First-principles data

K2AlF5 (space group Cmcm) was studied in r²SCAN, where its magnetization M equals 0.0 μB/atom.